1. alpha-quartz SiO2 (space group P3221), Mg on Si's site, net spin 0 μB at charge 0 and 1 μB at charge -1: DFT-HSE06 (remark: it has rearranged away from the named sites; a lower electronic state was found; one vibration describes it poorly; such values missed their lab check) Huang–Rhys factor in charge state 0, starting from the geometry of charge state -1 42, effective mode energy in charge state 0, one-dimensional 0/-1 configuration coordinate 46 meV, Huang–Rhys factor in charge state -1, starting from the geometry of charge state 0 180, effective mode energy in charge state -1, one-dimensional 0/-1 configuration coordinate 30 meV
2. amorphous In-Zn oxide (In:Zn = 1:1), O atom (bonded to 1 In and 3 Zn; 3.55 Å from the defect) at interstitial H (charge -1; as a hydroxyl; nearest metals Zn at 2.4 Å, Zn at 2.4 Å, Zn at 2.5 Å, In at 2.7 Å and In at 3.0 Å): LAK on r²SCAN geometries (remark: such values missed their lab check; a learned potential made the glass; it may ionize in a larger cell; metals trap two of the electrons, and in HSE06 such forms are almost never as stable as charge +1) oxygen-17 quadrupolar coupling C_Q -1.57 MHz
3. coincidence interface of tetragonal MoSi2(110) with Si-terminated 3C-SiC(111), 4:9 coincidence cell, rotation angle 0.1°, SiC strained by -2% and -2.3%: DFT-r2SCAN (remark: not checked against measurements; an idealized interface) work of cleavage in MoSi₂, interfacial layer retained at the interface 4.05 J/m²
4. rutile TiO2 with 1 Be for Ti and 2 F for O in 16 formula units, lowest arrangement found, stress-free, space group P1, the ideal rutile cell's axes a ≤ b: DFT (LDA) (remark: the same calculation in PBEsol on the r2SCAN+rVV10 structure missed its lab check; the rutile cell is partly reconstructed; the rutile cell can't hold a distortion that may lower it) clamped-ion permittivity ε∞,a 6.66, high-frequency dielectric constant along b 6.79, clamped-ion dielectric constant in the c direction 7.67
5. monoclinic InGaZnO₄ (space group P2/m), lithium at the zinc position (Li_Zn), Ga and Zn ordered in rows, charge 0, spin 1/2, about C1 symmetry, nucleus: O with 1 Li at 1.95 Å and 3 In at 2.13 to 2.14 Å, 2.84 Å from the atom with the most spin: r²SCAN on HSE06 geometries (remark: in a test radical the isotropic part was over 25% off the all-electron value) Fermi contact hyperfine coupling a_iso of ¹⁷O -8.34 MHz, ¹⁷O dipolar hyperfine coupling T (A∥ = a_iso + 2T) -8.90 MHz
6. the transition state of the gas-phase silylation HfCl4 + SiH4 → Hf(SiH3)Cl3 + HCl, singlet path: ωB97X-D3(BJ) magnitude of the imaginary wavenumber 400 cm⁻¹, Hirshfeld charge of the first reactant fragment 0.01 e
7. surface obtained by adding 13.5 F atoms per nm² to pristine Si(100) with tilted dimers in p(2×2) order, one impact of a neutral 25 eV Ar atom, incident along the normal, aimed at a point 0.1 Å from the middle of the widest gap between the top atoms, on a line that passes 1.44 Å from F 0.5 Å below the top and 0.89 Å from Si 3.5 Å below the top, slab at 0 K, depths below the host's highest atom, negative above it: r²SCAN molecular dynamics (remark: one trajectory, not a mean) kinetic energy of the impinging particle at a simulation time of 1.2 fs 25.03 eV, kinetic energy of the impinging particle at a simulation time of 7.1 fs 25.00 eV, kinetic energy of the impinging particle at a simulation time of 13 fs 24.76 eV, kinetic energy of the impinging particle at a simulation time of 19 fs 23.69 eV, kinetic energy of the impinging particle at a simulation time of 25.2 fs 20.76 eV, kinetic energy of the impinging particle at a simulation time of 31.9 fs 18.85 eV
8. a-Si₃N₄ with an areal density of 4.3 per nm² for NH₂ and 4.3 per nm² for NH, HfCl4 adsorbed, supercell area of 1.16 nm²: r²SCAN+rVV10 (remark: one patch of a glass that a learned potential made; the slab has a lower form) difference in cell dipole moment, after minus before adsorption (positive if its positive end points outward) -1.10 e Å, vibrational zero-point term in the adsorption energy 0.05 eV, ΔS_ads (harmonic, 250 °C, 1 bar) -188 J/(mol K)
9. the gas-phase dissociation GaH(NEtMe) → GaH + NEtMe: PBE0-D3(BJ)//ωB97X-D3(BJ) (remark: not checked against measurements) bond dissociation energy at 0 K 1.61 eV
10. 4-atom aluminum cluster on the (110) surface of molybdenum, most favorable adsorption geometry found, cluster unreacted with the surface: DFT-PBEsol (remark: the same calculation in r2SCAN+rVV10 missed its lab check) Eb/n relative to isolated adatoms (positive = attractive) 0.31 eV, adatom detachment energy (one atom, final state an isolated adatom) 0.52 eV, energy per atom relative to the bulk metal -0.72 eV, per-atom atomization energy of the supported cluster, to free atoms and the bare surface 4.53 eV, reaction energy for dissociation into adsorbed fragments of 2 and 2 atoms 0.53 eV
11. the gas-phase dissociative ionization e⁻ + Hf(SH)2 → Hf(SH) + SH⁺ + 2 e⁻: r²SCAN-D4//ωB97X-D3(BJ) (remark: not checked against measurements) thermodynamic threshold (T = 0 K) 14.51 eV
12. aqueous cleavage of the Si-O bond of Si(C(CH3)3)(OH)2-OSiH3 (a cluster model of a low-k film or a silane's monolayer) by F⁻, 3 additional explicit water molecules, 1 M etchant, associative mechanism: r²SCAN-D4/SMD//B3LYP-D4 (remark: this method missed its lab check) complexation free energy at 25 °C (reactant complex minus separated reactants) 11.0 kJ mol⁻¹, ΔG of TS1 for Si-F bond formation at 25 °C with respect to the separate reactants 63.6 kJ mol⁻¹, free energy ΔG of the reaction intermediate referenced to infinitely separated reactants (adduct, 25 °C) 47.8 kJ mol⁻¹, relative free energy of TS2 at 25 °C (Si-O cleavage, separated reactants taken as zero) 77.3 kJ mol⁻¹, relative Gibbs energy of the post-reaction complex (25 °C, separated reactants as zero) 21.0 kJ mol⁻¹